Crystal & Space group & System & Method & Remark & Formation energy [eV] \\
\hline
Ti3Ni4Si4 & C2/m & neutral Ti vacancy (13-fold site), 33-atom cell, from the pure elements & GGA-PBEsol & - & 3.8 \\
triclinic Bi$_3$Sb$_3$Se$_2$Te$_7$ & No. 1 & neutral V$_{\mathrm{Bi}}$ center (next to 1 Se and 5 Te), 30-site supercell, all Δμ = 0 relative to the elemental phases & rVV10 & - & 1.9 \\
monoclinic Zn$_3$Al$_2$Zr$_3$N$_8$ & No. 8 & neutral Zn$_{\mathrm{i}}$ center, 32-site supercell, all Δμ = 0 relative to the elemental phases & HSE06 & doubtful: it includes the strain energy of another functional's geometry & 3.1 \\
orthorhombic Rb$_7$Au$_5$O$_2$ & No. 71 & neutral V$_{\mathrm{Au}}$ center (10-fold site), 28-site supercell, all Δμ = 0 relative to the elemental phases & LDA & doubtful: it includes the strain energy of another functional's geometry & 0.6 \\
rhombohedral In$_2$S & No. 166 & neutral In$_{\mathrm{i}}$ center, 24-site supercell, μ_In at the In-rich limit & vdW-DF3-opt1 & doubtful: it includes the strain energy of another functional's geometry & 1.0 \\
trigonal Pd$_2$SnSe$_3$ & No. 147 & neutral V$_{\mathrm{Se}}$ center, 36-site supercell, all Δμ = 0 relative to the elemental phases & r²SCAN & - & 1.4 \\
monoclinic Nb$_4$Pt$_5$Ge$_5$ & No. 5 & neutral V$_{\mathrm{Pt}}$ center (7-fold site), 28-site supercell, all Δμ = 0 relative to the elemental phases & PET-OMAD-S (machine-learned potential) & - & 2.3 \\
Fr2ZnSe2 & Ibam & neutral Fr interstitial, 30-atom cell, from the pure elements & PET-MAD-S 1.6+D3(BJ) (machine-learned potential) & - & 1.1 \\
LaIrGe2Si & I4mm & neutral Ir-on-La antisite, 25-atom cell, from the pure elements & rev-vdW-DF2 & doubtful: it includes the strain energy of another functional's geometry & 5.3 \\
orthorhombic Sr$_2$LaNbN$_4$ & No. 31 & neutral Sr$_{\mathrm{i}}$ center, 32-site supercell, all Δμ = 0 relative to the elemental phases & SevenNet-0 (machine-learned potential) & - & 1.4 \\
Ca2RhIn8 & P4/mmm & neutral Rh-on-In antisite (site 3 of 3), 33-atom cell, from the pure elements & HSE06 & doubtful: it includes the strain energy of another functional's geometry & 0.4 \\
TaW2MoGe8 & Pm & neutral Ge vacancy (site 2 of 8), 24-atom cell, from the pure elements & r²SCAN & doubtful: it includes the strain energy of another functional's geometry & 1.6 \\
monoclinic TiTaO$_4$ & No. 14 & neutral V$_{\mathrm{Ti}}$ center, 36-site supercell, all Δμ = 0 relative to the elemental phases & SevenNet-l3i5 (machine-learned potential) & - & 2.6 \\
hexagonal PtNi$_6$Ge & No. 187 & neutral H$_{\mathrm{i}}$ center, 24-site supercell, all Δμ = 0 relative to the elemental phases & r²SCAN & doubtful: it includes the strain energy of another functional's geometry & 0.0 \\
orthorhombic RhIn$_2$S$_4$ & No. 74 & neutral In$_{\mathrm{i}}$ center, 28-site supercell, all Δμ = 0 relative to the elemental phases & GGA-PBEsol & - & 0.9 \\
tetragonal ScPd$_{14}$Ag & No. 123 & neutral V$_{\mathrm{Pd}}$ center (site 2 of 5), 32-site supercell, all Δμ = 0 relative to the elemental phases & r²SCAN & - & 1.0 \\